Task: estimate the HSE06 hybrid DFT result for the (100) surface of InAl2NP2 in I-4m2 (5.6 Å film).
Answer: electron affinity (EA) 4.30 eV

Q: What does r2SCAN meta-GGA give for Pb3SnSe2Te2 in Cm, #8?
A: The volume per atom is 31.7 Å³ per atom.

Task: estimate the PET-OMat-S (machine-learned potential) result for Ta3W3Si2Ge in P-62m, #189.
Answer: second-order elastic constant C44 131.7 GPa, maximum phonon frequency at Γ (simulation cell) 380.1 cm-1, energy of mixing ΔE_mix (reference states: TaWSi and TaWGe, both in space group P-62m) 51.93 meV/atom, VRH Poisson's ratio 0.297, speed of sound (longitudinal, polycrystalline) 5.105 km/s and polycrystalline transverse sound velocity 2.744 km/s

Task: estimate the r2SCAN meta-GGA result for ScFe2Pt9 in P4/mmm, #123 (remark: not the ground state).
Answer: formation enthalpy -0.57 eV per atom

Task: estimate the HSE06 hybrid DFT result for a substitutional Al impurity at the Ge site (AlGe) (site 2 of 3) in ZrNi6Ge6 in P-31m, #162 (1 out of 18).
Answer: average DOS within approximately ±0.4 eV of the Fermi level 0.432 states/eV per atom

Task: estimate the HSE06 hybrid DFT result for SrAuIn in Pnma.
Answer: average DOS within approximately ±0.4 eV of the Fermi level 0.395 states/eV per atom

Q: What does r2SCAN+rVV10 give for a substitutional Cu impurity at the Sn site (CuSn) in 1T-SnSe2 (1 out of 9)?
A: The M_tot per cell is 1 Bohr magnetons and the maximum local spin moment is 0.255 Bohr magnetons.

Q: What does r2SCAN meta-GGA give for a neutral Al-on-Ni antisite (site 1 of 3) in Ru2CoNi3Al6 in P3m1 (36-atom cell, from the pure elements)?
A: The E_form is 1.14 eV.

Q: What does rev-vdW-DF2 give for the (100) surface of ZrAu3 in Pmmn (12.0 Å film) (remark: doubtful: it includes the strain energy of another functional's geometry)?
A: The surface energy is 1.53 J m-2.

Q: What does HSE06 hybrid DFT give for a neutral S vacancy (VS) in Y2SSe2 in Cmcm, #63 (vs. pure elements, 30 atoms/cell) (remark: doubtful: it includes the strain energy of another functional's geometry)?
A: The E_form is 4.62 eV.

Q: What does DFT-LDA give for a substitutional As impurity at the Se site (AsSe) in ordered PbS0.25Se0.25Te0.5 in R-3m, #166 (1 out of 4) (remark: doubtful)?
A: The substitutional energy is 1.25 eV.

Q: What does PBEsol+DMFT give for a neutral O vacancy (VO) (next to 3 Cr and 2 Mg) in CaTi2O4-type MgCr2O4 (42-atom supercell) (remark: not the ground state)?
A: The long-time d-shell moment in the paramagnet (maximum over sites) is 3.585 Bohr magnetons and the max. d-shell μ_inst is 3.702 Bohr magnetons.

Q: What does DFT-LDA give for K2Mg2Si2O7 in P-31m, #162 (remark: doubtful: it includes the strain energy of another functional's geometry)?
A: The formation enthalpy is -2.97 eV per atom.

Q: What does PET-OMAD-S (machine-learned potential) give for BaLaZn4 in P6/mmm?
A: The formation enthalpy is -0.26 eV per atom.

Task: estimate the HSE06 hybrid DFT result for a substitutional Sc impurity at the Nb site (ScNb) in Ba3SrNb2O9 in P-3m1, #164 (1 out of 4).
Answer: a 5.916 Å, lattice parameter c 7.851 Å and change in average atomic volume 1.444 %

Task: estimate the r2SCAN meta-GGA result for NbCo in Pnma.
Answer: a 5.656 Å, cell length b 3.979 Å, lattice parameter c 5.030 Å, mass per unit volume 8.908 g/cm3, mean nearest-neighbor separation 2.517 Å and shortest interatomic distance d_min 2.517 Å